{"formula": "low-density a-InGaZnO4 (ρ = 5.53 g/cm³)", "case": "Ga atom (with a share of the trapped electrons; neighbours O at 1.84, 1.84, 1.86 and 1.89 Å; nearest metal Ga at 2.70 Å; 2.25 Å from the defect) at an O vacancy (charge 0; the missing O was bonded to 1 In, 1 Ga and 2 Zn; nearest metals In at 1.9 Å, Zn at 2.0 Å, Zn at 2.2 Å, Ga at 2.3 Å and Zn at 3.6 Å)", "xc": "LAK on r2SCAN geometries", "remark": "such values missed their lab check; a learned potential made the glass; the sign means little, as η is near 1", "⁷¹Ga quadrupole coupling constant (C_Q) [MHz]": 17.3, "quadrupolar asymmetry parameter ηQ": 0.89}
{"formula": "α-cristobalite SiO2(101) with 4.9 single silanols per nm²", "case": "reaction O-SiMe2(NMe2)* + H2O2 → O-SiMe2(OOH)* + HNMe2 (co-reactant's ligand exchange; following O-H* + SiMe2(NMe2)2 → O-SiMe2(NMe2)* + HNMe2; the grafted Si is bonded to one O of the surface), 1.63 nm² cell", "xc": "transition-state theory on HSE06-D3(BJ)//r2SCAN+rVV10", "remark": "r2SCAN+rVV10 missed its lab check on barriers; a higher saddle may lie on the way; a lower path may exist", "log₁₀ of the first-order rate constant for reaction from the adsorbed state, in s⁻¹, at 100 °C": -0.7, "log₁₀ of the first-order rate constant for reaction from the adsorbed state, in s⁻¹, at 200 °C": 2.1, "log₁₀ of the first-order rate constant for reaction from the adsorbed state, in s⁻¹, at 300 °C": 3.9, "log₁₀ of the first-order rate constant for reaction from the adsorbed state, in s⁻¹, at 400 °C": 5.1}